DFT results

Q: What does AM05 give for B2 WMo (remark: doubtful)?
A: The Fermi velocity averaged over the Fermi surface is 5.928 10⁵ m/s.

Q: What does DFT-PBEsol give for ScCu2 in No. 139?
A: The N(E) within ~0.2 eV of EF is 0.381 states/eV per atom, the Fermi velocity averaged over the Fermi surface is 5.037 10⁵ m/s, the Drude plasma energy ħω_p averaged over directions is 4.674 eV, the basal-plane Drude plasma energy ħω_p is 4.914 eV, the unscreened plasma frequency along c is 4.152 eV and the directionally averaged resistivity–mean free path product is 13.30 10⁻¹⁶ Ω m².